First-principles data

Task: estimate the r2SCAN+U+rVV10 result for Ca₂Ti₃O₈ (C2/m, monoclinic).
Answer: ΔE_f -3.42 eV atom⁻¹

Task: estimate the r²SCAN result for Na5Zr2F13 (C2/m).
Answer: bulk modulus B_0 51 GPa